Within r²SCAN+rVV10, the etch step *TiF2 + HCl(g) → *TiF2-Cl + H (on 1 O) (HCl splitting its H-Cl bond) on fluorinated TiO2(101) (anatase) bearing 5.2 terminal F/nm² and 5.2 bridging F/nm² (1.16 nm² cell) is found to have a newly formed Ti–Cl bond distance in the product state of 2.28 Å.